| formula | case | theory | remark | Ga 1s XPS binding energy shift from the all-Ga average (initial-state approximation, mean of the 28 sites coordinated to 4 O) [eV] | Ga 1s XPS binding energy shift from the all-Ga average (initial-state approximation, mean of the 8 sites coordinated to 5 O) [eV] |
|---|---|---|---|---|---|
| gallium zinc oxide (amorphous, 1 Ga per 1 Zn) | 36 Ga atoms, no defects, quench #8 | r2SCAN | not checked against measurements; a learned potential made the glass | 0.05 | -0.17 |